First-principles data

Formula & Space group & Theory & Result \\
\hline
Ag5ZnGa8 & I-4, tetragonal & r2SCAN meta-GGA & worst-axis resistivity scaling figure of merit ρ0 × λ 20.0 ×10⁻¹⁶ Ω m² \\
BiPtInO6 & P42nm & r2SCAN meta-GGA & worst-axis resistivity scaling figure of merit ρ0 × λ 688 ×10⁻¹⁶ Ω m² \\
Mn3Al9Ge & P63/mmc & r2SCAN meta-GGA & worst-axis resistivity scaling figure of merit ρ0 × λ 26.0 ×10⁻¹⁶ Ω m² \\
La2PdAu3In4 & P-4m2, tetragonal & r2SCAN meta-GGA & worst-axis resistivity scaling figure of merit ρ0 × λ 22.6 ×10⁻¹⁶ Ω m² \\
ZrNbAl6 & P4/mmm, tetragonal & r2SCAN meta-GGA & worst-axis resistivity scaling figure of merit ρ0 × λ 39.4 ×10⁻¹⁶ Ω m² \\
Sc4Co3Pt & Pmmm, orthorhombic & r2SCAN meta-GGA & worst-axis resistivity scaling figure of merit ρ0 × λ 17.9 ×10⁻¹⁶ Ω m²; transport spin polarization Pt 58 % \\
AuRhSnS3 & Cmcm & r2SCAN meta-GGA & worst-axis resistivity scaling figure of merit ρ0 × λ 73.9 ×10⁻¹⁶ Ω m² \\
SrFe4Am3O12 & Pm & r²SCAN+U & worst-axis resistivity scaling figure of merit ρ0 × λ 452 ×10⁻¹⁶ Ω m²; transport spin polarization Pt 100 % \\
SrCrIn5 & P4/mmm, tetragonal & r2SCAN meta-GGA & worst-axis resistivity scaling figure of merit ρ0 × λ 18.3 ×10⁻¹⁶ Ω m²; transport spin polarization Pt -2 % \\
Mg3GaSn2 & C2/c, monoclinic & r2SCAN meta-GGA & worst-axis resistivity scaling figure of merit ρ0 × λ 16.3 ×10⁻¹⁶ Ω m² \\
BaPdAs & P63/mmc, hexagonal & r²SCAN+rVV10 & worst-axis resistivity scaling figure of merit ρ0 × λ 111 ×10⁻¹⁶ Ω m² \\
Np2AsN2 & P-3m1 & r2SCAN meta-GGA & worst-axis resistivity scaling figure of merit ρ0 × λ 40.9 ×10⁻¹⁶ Ω m²; transport spin polarization Pt 100 % \\
CuAu6Zn5 & Cmmm, orthorhombic & r2SCAN meta-GGA & worst-axis resistivity scaling figure of merit ρ0 × λ 9.27 ×10⁻¹⁶ Ω m² \\
La2FeIr3P4 & P-4m2, tetragonal & r2SCAN meta-GGA & worst-axis resistivity scaling figure of merit ρ0 × λ 51.7 ×10⁻¹⁶ Ω m² \\
Zr2AuB2 & Cmmm & r2SCAN meta-GGA & worst-axis resistivity scaling figure of merit ρ0 × λ 14.3 ×10⁻¹⁶ Ω m² \\
HfNiP & Pnma, orthorhombic & r2SCAN meta-GGA & worst-axis resistivity scaling figure of merit ρ0 × λ 29.0 ×10⁻¹⁶ Ω m² \\
Tb5NiPb3 & P63/mcm, hexagonal & r2SCAN meta-GGA & worst-axis resistivity scaling figure of merit ρ0 × λ 38.8 ×10⁻¹⁶ Ω m² \\
Ti4ZnBi2 & I4/mcm, tetragonal & r2SCAN meta-GGA & worst-axis resistivity scaling figure of merit ρ0 × λ 37.7 ×10⁻¹⁶ Ω m²; transport spin polarization Pt 2 % \\
Sr2Pd5Sn3 & Ibam, orthorhombic & r2SCAN meta-GGA & worst-axis resistivity scaling figure of merit ρ0 × λ 33.4 ×10⁻¹⁶ Ω m² \\
V3Rh2Pd3 & Immm, orthorhombic & r2SCAN meta-GGA & worst-axis resistivity scaling figure of merit ρ0 × λ 27.9 ×10⁻¹⁶ Ω m² \\
La2Rh2Cu & C2/c & r2SCAN meta-GGA & worst-axis resistivity scaling figure of merit ρ0 × λ 23.8 ×10⁻¹⁶ Ω m² \\
Au6Zn3Ga & P21/m, monoclinic & r2SCAN meta-GGA & worst-axis resistivity scaling figure of merit ρ0 × λ 17.6 ×10⁻¹⁶ Ω m² \\
NaLi4F6 & Cmcm, orthorhombic & r2SCAN meta-GGA & worst-axis resistivity scaling figure of merit ρ0 × λ 274 ×10⁻¹⁶ Ω m²; transport spin polarization Pt -100 % \\
YGa2Al & Cmcm, orthorhombic & r2SCAN meta-GGA & worst-axis resistivity scaling figure of merit ρ0 × λ 33.3 ×10⁻¹⁶ Ω m² \\
Ba2Mg3In2 & C2/m, monoclinic & r2SCAN meta-GGA & worst-axis resistivity scaling figure of merit ρ0 × λ 47.9 ×10⁻¹⁶ Ω m²; transport spin polarization Pt 12 % \\
CaNiAs & P-6m2, hexagonal & r2SCAN meta-GGA & worst-axis resistivity scaling figure of merit ρ0 × λ 31.0 ×10⁻¹⁶ Ω m² \\
Fe4Pt5 & I4/mmm, tetragonal & r2SCAN meta-GGA & worst-axis resistivity scaling figure of merit ρ0 × λ 13.5 ×10⁻¹⁶ Ω m²; transport spin polarization Pt 67 % \\
MgCr4S8 & R3m, rhombohedral & r2SCAN meta-GGA & worst-axis resistivity scaling figure of merit ρ0 × λ 243 ×10⁻¹⁶ Ω m²; transport spin polarization Pt 100 % \\
Y2MgIr3Ga4 & P-4m2, tetragonal & r2SCAN meta-GGA & worst-axis resistivity scaling figure of merit ρ0 × λ 59.8 ×10⁻¹⁶ Ω m² \\
Ta4V2Au3C3 & C2/c & r2SCAN meta-GGA & worst-axis resistivity scaling figure of merit ρ0 × λ 18.8 ×10⁻¹⁶ Ω m² \\
Sn5TeSe5 & C2/m, monoclinic & r²SCAN+rVV10 & worst-axis resistivity scaling figure of merit ρ0 × λ 42.4 ×10⁻¹⁶ Ω m² \\
InTiS2 & C2/m, monoclinic & r2SCAN meta-GGA & worst-axis resistivity scaling figure of merit ρ0 × λ 61.0 ×10⁻¹⁶ Ω m² \\